formula & space group & case & theory & remark & result \\
\hline
cubic TeZn & F-43m & tellurium-site phosphorus neighboring tellurium-site chlorine (PTe–ClTe), charge 0, Cs symmetry, local vibrational mode: the 7th highest of 9, mostly of atoms other than the defect's P and Cl, in a phonon gap & r2SCAN meta-GGA & - & kinetic energy fraction of the mode localized on a Zn neighbor at 2.56 Å from the defect Cl 0.03; kinetic energy fraction of the mode localized on a Zn neighbor at 2.61 Å from the defect Cl 0.02 \\
hexagonal B2Zr & P6/mmm & zirconium-site indium (InZr) & optB86b-vdW on r²SCAN geometries & not checked against measurements; may not be converged with the cell's size & solution energy of In relative to bulk In and bulk Zr 5.73 eV \\
ZB AsGa & - & arsenic vacancy defect neighboring gallium-site beryllium (VAs–BeGa), net spin 1 μB at charge -1 and 0 μB at charge -2 & r2SCAN meta-GGA & one charge is never the lowest (negative U); the pair isn't bound at some charges; one vibration describes it poorly; such barriers missed their lab check, and real ones can be far lower & electron capture barrier Eb (classical, CCD, initial charge state q = -1) 0.09 eV; electron capture barrier from Marcus theory (initial charge state -1) 0.06 eV; Marcus hole-capture barrier, q = -2 0.13 eV \\
protolytic cleavage of a ligand from VCl4 by (CH3)2NNH2 yielding V(CH3N(CH3)NH)Cl3 and HCl in the gas phase & - & - & ωB97X-D3(BJ) & - & entropy of activation at 298 K with respect to the free reactants (doublet channel, 1 bar standard state) -179.3 J/(mol K); ZPE contribution to ΔH‡ relative to the separated reactants on the doublet surface -7.3 kJ/mol \\
a-In–Ga–Zn–O with cation ratio In:Ga:Zn = 5:1:6 & - & O atom (neighbours Zn at 1.97 Å (which has 4 O), Zn at 1.97 Å (4 O), Zn at 2.03 Å (5 O), In at 2.26 Å (6 O); 3.99 Å from the defect) at an O vacancy holding one H (charge -1; as H on metal; the missing O was bonded to 4 In; nearest metals In at 1.5 Å, In at 2.1 Å, In at 2.2 Å, In at 2.5 Å and Zn at 3.7 Å) & r2SCAN meta-GGA & not checked against measurements; a learned potential made the glass; it may ionize in a larger cell; metals trap two of the electrons, and in HSE06 such forms are almost never as stable as charge +1; without the cell's charged background, about 0.2 eV higher per unit of positive charge; with the core hole its sign may differ & initial-state O 1s core-level shift (CLS) from the mean O binding energy in the defect-free film -0.14 eV; initial-state contribution to the O 1s binding energy shift, referenced to the same atom with no defect present -0.41 eV \\
alpha-Al2O3 & R-3c & aluminum-site hafnium neighboring aluminum-site calcium (HfAl–CaAl), charge -1, spin 1/2, about C3 symmetry, nucleus: Al with 6 O at 1.81 to 2.01 Å, 2.9 Å from the atom with the most spin, mean of 3 alike & DD-PBE0 on HSE06 geometries & the isotropic part lacks core polarization & a_iso(²⁷Al) 8.62 MHz; ²⁷Al anisotropic hyperfine constant b (A∥ = a + 2b) 0.49 MHz \\
RhCl(PF3)2* dissociation to Rh(PF3)2* + Cl* on CO/Rh(111) with 7.6 CO species/nm² & - & 1.57 nm² cell & r²SCAN+rVV10//rev-vdW-DF2 & the same calculation in rev-vdW-DF2 missed its lab check on clean surfaces' barriers; the slab's lower magnetic state isn't used & intrinsic activation energy of the surface step, from the adsorbed reactant 0.16 eV; apparent activation energy relative to the gas-phase reactant -2.96 eV; ETS(covered) − ETS(clean), both relative to the gas phase 0.70 eV \\
aqueous cleavage of the Sn-O bond of Sn(OH)3-OZn(OH)(H2O)2 (a cluster model of an oxide of In, Ga, Zn or Sn, such as IGZO or ITO) by H3PO4 & - & 3 further explicit waters, etchant at 1 mol/L, a path on which the metal first binds the new group & ωB97M-V/C-PCM//B3LYP-D4 & this method missed its lab check; includes the metal's uptake of water; the metal may hold too few waters; forms with a further bridge, which can be much lower, were left out & relative Gibbs energy of the pre-reactive complex (25 °C, separated reactants as zero) -131.9 kJ/mol; G(TS1) − G(separated reactants) for Sn–O formation at 25 °C -125.3 kJ/mol; free-energy difference at 25 °C (first intermediate, with the bond intact and a non-water entering group attached to the metal, minus separated reactants) -175.0 kJ/mol; relative free energy of the bond-intact second intermediate bearing a new non-aqua ligand on the metal (25 °C, sum of isolated reactants set to zero) -131.9 kJ/mol; Gibbs energy ΔG of the Sn–O bond-breaking transition state TS3 at 25 °C referenced to infinitely separated reactants -131.9 kJ/mol; G_rel of the product complex (25 °C, reference: infinitely separated reactants) -152.5 kJ/mol \\
fluorine-doped α-Ga2O3, R-3c, with F substituting for 1.04% of the O atoms (6.5×10²⁰ /cm³) & - & periodic array of neutral dopants, at the undoped r2SCAN lattice, no spin-orbit coupling & TASK on r²SCAN geometries & the same calculation in HSE06 missed its lab check & calculated band-gap change ΔEg for jellium electron doping of the pure host to the same carrier concentration -0.018 eV; electron optical mass in the jellium-doped pure host at equal carrier density 0.387 m_0; unscreened ωp of the jellium-compensated pristine host at equal electron concentration 1.52 eV \\
Cu_Al at the IrAl(110)/α-quartz SiO2(0001) coincidence interface with O-terminated SiO2 & - & one solute atom per 1.27 nm², matched at 10:6 surface cells, rotated by 0°, SiO2 strained by 1.4% and -0.6% & RPBE & the same calculation in r2SCAN missed its lab check; an idealized interface, with no sites tried inside the SiO2; the partner has distorted; the conductor would break within itself first; the fracture surfaces are metastable; the bare oxygen-rich face may have a lower form & change in Griffith work of interfacial separation per solute atom (Rice-Wang, negative if embrittling), solute on the IrAl fracture surface -1.13 eV \\
reaction of SiF3–NHBH2 (model compound for SiBN) with HF and the H3O⁺ ion that cleaves the Si–N linkage in water & - & 3 further explicit waters, etchant at 1 mol/L, its parts already together, associative path & ωB97M-V/C-PCM//B3LYP-D4 & this method missed its lab check; the change with temperature is unreliable; ωB97M-V's Si-N barriers are far below those from measured etch rates & log10 of the per-bond transition state theory rate in s⁻¹ at 80 °C with 1 M preformed etchant complex 0.1 \\
alpha-quartz O2Si & - & sodium interstitial defect neighboring oxygen-site carbon (Na_i–C_O), charge 0, spin 1/2, about C1 symmetry & DD-PBE0 on HSE06 geometries & - & net spin magnetization summed over all C sites 0.84 electrons; net spin magnetization summed over all Na sites 0.00 electrons; net spin magnetization summed over all O sites 0.12 electrons; net spin magnetization summed over all Si sites 0.04 electrons \\